Si: silicon with 1 C, 1 F and 1 H added, and 3 Si removed, in charge state −1, structure c1e976
functional: DFT (r2SCAN)
total energy change from the initial state: -0.57 eV